DFT results

hybrid DFT (HSE06) run on zincblende AlAs (space group F4̄3m, No. 216), Cr substituting for Al, energetically preferred configuration in each charge state (remark: not checked against measurements) finished: (0/+1) charge transition level above the VBM = 0.35 eV, pressure derivative of the (+1/0) level position above the valence-band maximum = 6 meV/GPa, pressure coefficient of EC − ε(+1/0) = -27 meV/GPa
LAK on r2SCAN geometries run on amorphous In-Ga-Zn oxide (In:Ga:Zn = 2:3:1), O atom (bonded to 1 In, 1 Ga and 1 Zn; 3.98 Å from the defect) at an O vacancy (charge +2; the missing O was bonded to 1 In and 2 Ga; nearest metals Ga at 2.4 Å, In at 2.5 Å, Ga at 3.4 Å, In at 3.4 Å and Ga at 3.4 Å) (remark: such values missed their lab check; a learned potential made the glass; includes a lasting rearrangement of the glass) finished: C_Q(¹⁷O) = 5.09 MHz
rev-vdW-DF2//r2SCAN+rVV10 run on m-HfO₂(1̄11) surface, adsorbate-free, reaction N2H4 → NHNH2* + H* (dissociative adsorption), calculated in a cell of 1.31 square nanometers (remark: r2SCAN+rVV10 missed its lab check on barriers; a higher saddle may lie on the way) finished: E_act (adsorbed reactants → TS) = 0.88 eV, E(TS) − E(separated reactants) = -1.06 eV, reverse barrier = 0.00 eV
B3LYP-D4/C-PCM run on first transition state in the aqueous cleavage of the Si-O bond of Si(OH)3-OH by water, 4 further explicit waters, in pure water, associative path; at this point: Si-O forms and H transfer finished: Si–O(leaving group) distance = 1.693 Å, imaginary frequency magnitude = 326 cm^-1, silicon–oxygen separation along the forming bond = 1.865 Å, angle between the incoming and leaving groups at the reaction center = 87 °